First-principles data

α-cristobalite SiO2(101) with 4.9 single silanols per nm², reaction O-H* + SiH3Cl → O-SiH3* + HCl (first ligand exchange), 1.63 nm² cell by r2SCAN+rVV10 -> TS bond length of the new H-Cl bond 2.49 angstrom, TS bond length of the new Si-O bond 1.95 angstrom, TS bond length of the scissile O-H bond 0.98 angstrom, TS bond length of the scissile Si-Cl bond 2.29 angstrom
single Mo atom on freestanding pristine monolayer SnS2 in the 1T phase by RPBE on r2SCAN+rVV10 geometries (remark: not checked against measurements; assumes that the spin changes freely; a lower state that displaces an atom of the sheet isn't counted) -> Eb for penetration through the sheet, from the most stable site 2.11 eV
first transition state in the aqueous cleavage of the Ge-Ge bond of Ge(OH)2-Ge on an edge of a ten-atom cage cut from germanium and capped with H, as on a (100) face (a cluster model of germanium) by HF2⁻, 3 further explicit waters, etchant at 1 mol/L, associative path; at this point: Ge-F forms and H transfer by B3LYP-D4/C-PCM -> Ge–Ge(leaving group) distance 2.448 angstrom, absolute value of the imaginary frequency 71 cm⁻¹, internuclear distance of the nascent Ge–F bond 2.657 angstrom, angle between the forming bond and the leaving-group bond 90 degrees
the aqueous cleavage of the Ge-Ge bond of GeH2(OH)-GeH3 (a cluster model of germanium) by HF2⁻ with NH4⁺, 3 further explicit waters, etchant at 1 mol/L, its parts already together, direct path with no adduct by ωB97M-V/C-PCM//B3LYP-D4 (remark: this method missed its lab check; the change with temperature is unreliable; ωB97M-V's barriers for Ge and SiGe are far above those from measured etch rates) -> per-bond log10 TST rate (rate in s⁻¹) for 1 M preassociated etchant at T = 80 °C -8.5
Si(001) with an overlayer of Si3N4, Si atom (bonded to 4 N at 1.72 to 1.78 Å; 2.7 Å from the defect's centre; 3.8 Å into the amorphous Si3N4 from the interface) at an N vacancy (charge +1; 1.6 Å into the amorphous Si3N4 from the interface) in a stack by PBEsol ΔSCF on HSE06 geometries (remark: atoms' shifts narrowly missed their lab check; one small model of the interface; the frozen core made Si's shifts 12% too large in test molecules; includes this model's interface dipole) -> Si 2p XPS chemical shift from the mean binding energy inside the defect-free silicon 2.72 eV, initial-state term of the Si 2p XPS chemical shift, measured from the mean peak position within the Si layer of the defect-free model 1.50 eV, final-state relaxation part of the Si 2p chemical shift vs. the average line inside defect-free silicon 1.22 eV
gaseous GeH3(NMe2), name: (dimethylamino)germane by binary-encounter-Bethe (BEB) theory on G0W0 levels//ωB97X-D3(BJ) (remark: not checked against measurements) -> electron kinetic energy at the ionisation cross-section peak (E_peak) 69 eV
zirconia in No. 14, baddeleyite-type, a < b < c setting, β = 99°, relaxed (pure) shear on the (011)[100] slip system by DFT-PBEsol (remark: not checked against measurements; the functionals may not fail in the same way; the crystal gives way abruptly) -> engineering shear strain at peak shear stress 15.8 %
hydroxylated monoclinic HfO2(-111) with 2.3 terminal OH, 2.3 bridging OH and 2.3 H2O per nm², reaction O-H* + Ta(NMe2)5 → O-Ta(NMe2)4* + HNMe2 (first ligand exchange), lateral cell area of 1.31 nm² by ωB97M-V//r2SCAN+rVV10 (remark: r2SCAN+rVV10 missed its lab check on barriers; the path ends above the lowest product, and the step's own rise may be far lower) -> maximum uphill energy along the full pathway through desorption, from any state to any later one 0.83 eV